r2SCAN meta-GGA run on LiInZrSe3 (space group Cmcm) finished: indium 5s occupation number per atom = 1.8, barycentre of the filled part of the In 5s band referenced to the valence band edge Ev = -3.08 eV, indium 5p occupation number per atom = 1.0, zirconium 4d occupation number per atom = 2.6, selenium 4p occupation number per atom = 4.7, barycentre of the filled part of the Se 4p band referenced to the valence band edge Ev = -2.51 eV
r²SCAN+rVV10 run on C14H14Br2O2Se (space group P-1) finished: energy above the hull (EAH) = 213 meV atom⁻¹, atomisation energy per atom = 4.72 eV per atom, volumetric mass density = 2.06 g/cm^3
r2SCAN meta-GGA run on TiNbN (space group Pmmn) finished: heat of formation = -1.23 eV per atom
r2SCAN meta-GGA run on Ti8Ga4C3N (space group P-3m1) finished: unscreened Drude plasma frequency ħω_p = 3.42 eV, unscreened plasma energy (minimum over polarisation directions) = 1.68 eV, lowest bulk plasmon energy = 16.22 eV, percentage of solar radiation absorbed by an opaque slab = 47 %, daylight transmittance of a 10 nm film = 21 %, width of the energy range where the principal components of Re ε differ in sign = 0.00 eV
r2SCAN meta-GGA run on BaCrPuN4 (space group P-1) finished: CBM effective mass = 9.00 m_e
r2SCAN meta-GGA run on K2Ca3Si3O10 (space group P-1) finished: effective mass of holes at 17° to the ac-plane normal = 2.9 m_e, effective mass of holes at 17° to the a-axis = 5.3 m_e
r2SCAN meta-GGA run on RuIr (space group Pmma) finished: intensity reflection coefficient at 450 nm = 72 %, intensity reflection coefficient at 550 nm = 68 %, intensity reflection coefficient at 633 nm = 63 %, intensity reflection coefficient at 650 nm = 63 %
r2SCAN meta-GGA run on ScZrAs (space group P4/nmm) finished: intensity reflection coefficient at 450 nm = 44 %, intensity reflection coefficient at 550 nm = 38 %, intensity reflection coefficient at 633 nm = 42 %, intensity reflection coefficient at 650 nm = 44 %
r2SCAN meta-GGA run on Cu4Ga3 (space group R-3) finished: average Bader charge of Cu = -0.13 e, average Bader charge of Ga = 0.18 e
r²SCAN+rVV10 run on Sr3Zn2Sb4 (space group C2/m) finished: elastic tensor component C46 = 5.4 GPa
r²SCAN+U run on Sr4Ta3VO12 (space group Im-3m) finished: elastic tensor component C11 = 355 GPa, elastic tensor component C12 = 82.1 GPa, elastic tensor component C44 = 76.5 GPa
r2SCAN meta-GGA run on MgTi3Ir4 (space group R-3m) finished: plasma frequency ωp = 3.33 eV, √⟨v_F²⟩ = 2.95 ×10⁵ m/s, λ × ρ0 = 14.4 ×10⁻¹⁶ Ω m², minimum plasma frequency = 3.25 eV, maximum plasma frequency = 3.36 eV, product of resistivity and electron mean free path along the most favourable axis = 14.1 ×10⁻¹⁶ Ω m²
r²SCAN+rVV10 run on C12S2Cl10 (space group C2/c) finished: heat of formation = -0.06 eV per atom
r²SCAN+U run on TlCoCl3 (space group Pbca) finished: principal EFG component Vzz at the Tl site = 4.20 ×10²¹ V/m², thallium electric field gradient (EFG) asymmetry parameter = 0.47, principal EFG component Vzz at the Co site = 8.41 ×10²¹ V/m², cobalt electric field gradient (EFG) asymmetry parameter = 0.40, Co quadrupolar coupling constant CQ (absolute value) = 85.4 MHz, Co NQR frequency ν_NQR (highest line) = 18.0 MHz
r2SCAN meta-GGA run on La2Ir2Zn3 (space group C2/m) finished: elastic tensor component C46 = -1.9 GPa
r2SCAN meta-GGA run on SrRhIr (space group Imma) finished: elastic tensor component C44 = 57.7 GPa, elastic tensor component C55 = 55.0 GPa, elastic tensor component C66 = 46.3 GPa
r²SCAN+rVV10 run on C6H15N3OP2 (space group P-3) finished: elastic tensor component C15 = 1.8 GPa
r2SCAN meta-GGA run on Ir5Al6 (space group Immm) finished: interband part of Im ε(ω) at a photon energy of 3 eV = 9.4, interband part of Im ε(ω) at a photon energy of 5 eV = 7.2
r²SCAN+U run on Ba2CoF6 (space group I4/mmm) finished: principal EFG component Vzz at the Ba site = 1.42 ×10²¹ V/m², barium electric field gradient (EFG) asymmetry parameter = 0.01, Ba quadrupolar coupling constant CQ (absolute value) = 8.13 MHz, Ba NQR frequency ν_NQR (highest line) = 4.06 MHz, principal EFG component Vzz at the Co site = 9.78 ×10²¹ V/m², cobalt electric field gradient (EFG) asymmetry parameter = 0.44
r²SCAN+rVV10 shifted to the HSE06 gap run on Cs2MgSiS4 (space group Fddd) finished: refractive index n (λ → ∞) = 1.91, optical dielectric constant = 3.64, refractive index n (λ = 589 nm) = 1.96, Δn(λ → ∞) = 0.050, 589 nm birefringence = 0.056, Vd = 26
r²SCAN+SOC run on Ca2AgSbSe4 (space group P2/m) finished: valence-band spin splitting = 0.00 meV, α (VB spin splitting) = 0.00 eV Å, magnitude of the conduction-band spin splitting = 0.00 meV, linear spin-splitting coefficient of the conduction band = 0.00 eV Å
HSE06 hybrid DFT run on C6H18FeHgN4S5Sb2 (space group P-1) finished: calculated VBM–CBM gap = 2.70 eV
r2SCAN meta-GGA run on Sc4SbTeSe2 (space group P2/m) finished: interband part of Im ε(ω) at a photon energy of 0.5 eV = 29, interband part of Im ε(ω) at a photon energy of 0.75 eV = 11, interband part of Im ε(ω) at a photon energy of 1 eV = 22, interband part of Im ε(ω) at a photon energy of 1.25 eV = 12, interband part of Im ε(ω) at a photon energy of 1.5 eV = 9.7, interband part of Im ε(ω) at a photon energy of 2 eV = 7.2
r2SCAN meta-GGA run on Y3Ir2Ge3 (space group Cmcm) finished: plasma frequency ωp = 3.00 eV, √⟨v_F²⟩ = 4.37 ×10⁵ m/s, λ × ρ0 = 25.7 ×10⁻¹⁶ Ω m², minimum plasma frequency = 2.35 eV, maximum plasma frequency = 3.97 eV, product of resistivity and electron mean free path along the most favourable axis = 16.8 ×10⁻¹⁶ Ω m²